First-principles data

the reaction CH2C(CH2)CH2O* → tmm* + O* on Ru(0001), tmm: trimethylenemethane by harmonic transition-state theory on r2SCAN+rVV10//rev-vdW-DF2 (remark: the same calculation in rev-vdW-DF2 missed its lab check on barriers) -> log10 of the forward rate constant in s⁻¹ (200 °C) 5.4, log10 of the forward rate constant in s⁻¹ (300 °C) 6.8, log10 of the forward rate constant in s⁻¹ (400 °C) 7.8, log10 of the backward rate constant in s⁻¹ (300 °C, per site at unit coverages) -4.3